First-principles data

Q: What does RPBE at r2SCAN's lattice give for boron on the gallium site in ZB gallium arsenide (tetrahedral Td center with net charge 0)?
A: The ⟨d(B–As)⟩ (defect B, 4 neighbors, 64-site cell, 1 k-point) is 2.163 Å.